1. Pd substituting for Ta in amorphous Ta4N, averaged over the different sites: PBEsol on r2SCAN geometries (remark: not checked against measurements; a learned potential made the glass; sites were chosen for an easy hop of the host's atom) binding energy to a neighbouring Ta vacancy (positive if they attract) 0.00 eV, barrier to hop into a neighbouring Ta vacancy 0.96 eV, activation energy of the vacancy hop relative to Ta's own (barrier difference less binding) 0.10 eV
2. V at an Ta site in a-Ta50Si20N30, averaged over the different sites: r2SCAN (remark: not checked against measurements; a learned potential made the glass; sites were chosen for an easy hop of the host's atom) binding energy to a neighbouring Ta vacancy (positive if they attract) -0.13 eV, barrier to hop into a neighbouring Ta vacancy 1.25 eV, activation energy of the vacancy hop relative to Ta's own (barrier difference less binding) -0.60 eV
3. Pd substituting for Ta in amorphous Ir45Ta55, averaged over the different sites: RPBE on r2SCAN geometries (remark: not checked against measurements; a learned potential made the glass; only 1 site gave a value; sites were chosen for an easy hop of the host's atom) binding energy to a neighbouring Ta vacancy (positive if they attract) -0.32 eV, barrier to hop into a neighbouring Ta vacancy 0.31 eV
4. Zn substituting for Ta in amorphous Ta40W35Si25, averaged over the different sites: r2SCAN (remark: not checked against measurements; a learned potential made the glass; only 1 site gave a value; sites were chosen for an easy hop of the host's atom) binding energy to a neighbouring Ta vacancy (positive if they attract) 0.14 eV, barrier to hop into a neighbouring Ta vacancy 0.12 eV, activation energy of the vacancy hop relative to Ta's own (barrier difference less binding) -0.49 eV
5. V on Ta's site in amorphous TaB2, mean over sites: r2SCAN (remark: not checked against measurements; a learned potential made the glass; sites were chosen for an easy hop of the host's atom) binding energy to a neighbouring Ta vacancy (positive if they attract) -0.17 eV, barrier to hop into a neighbouring Ta vacancy 1.22 eV, activation energy of the vacancy hop relative to Ta's own (barrier difference less binding) -0.50 eV
6. Sb on Ta's site in amorphous Ir45Ta55, mean over sites: RPBE on r2SCAN geometries (remark: not checked against measurements; a learned potential made the glass; only 2 sites gave a value; sites were chosen for an easy hop of the host's atom) binding energy to a neighbouring Ta vacancy (positive if they attract) 0.45 eV, barrier to hop into a neighbouring Ta vacancy 0.08 eV
7. V at an Ta site in a-Ni50Ta50, averaged over the different sites: PBEsol on r2SCAN geometries (remark: not checked against measurements; a learned potential made the glass; only 2 sites gave a value; sites were chosen for an easy hop of the host's atom) binding energy to a neighbouring Ta vacancy (positive if they attract) -0.46 eV, barrier to hop into a neighbouring Ta vacancy 0.27 eV